vdW-DF-C09 predicts that tetragonal In1 Pd7 in I4/mmm, #139 (+1% strain applied along the [100] axis) has a near-Fermi-level density of states (DOS, window half-width ≈ 0.2 eV) of 1.276 states/eV per atom.
vdW-DF-cx gives LaBr2I in R-3m an average volume per atom of 33.3 Å³ per atom.
HSE12s+SOC predicts that orthorhombic Ba3 S4 Sn1 in Pmm2, #25 (6 GPa) has an average volume per atom of 26.7 Å³ per atom.
HISS gives tetragonal Cu2 Hf1 La1 in P4/mmm, #123 (remark: without LO-TO splitting) a highest Γ-point phonon frequency of 161 1/cm.